Simulation summary

Ir grown pseudomorphically on Re(0001) by r2SCAN+rVV10 -> ε_∥ vs. own fcc (111) (+ tensile, − compressive) 1.5 %